Q: What does r2SCAN+rVV10 give for a polar o-phase (Pca21) Hf0.5Zr0.5O2 (101) film with 8 layers of metal ions and vacuum on both sides (alternating hafnium and zirconium planes, polar along c, strained +1.5% in both in-plane directions, both faces bare) (remark: not checked against measurements)?
A: The in-plane stress along the 5.11 Å cell edge in the bulk crystal at the same strain (tensile positive) is 6.12 GPa, the in-plane stress σ orthogonal to the 5.11 Å cell vector (bulk reference at the same strain, + tensile, − compressive) is 4.60 GPa and the absolute off-diagonal in-plane stress σxy of the equally strained bulk crystal (x ∥ 5.11 Å lattice vector) is 0.05 GPa.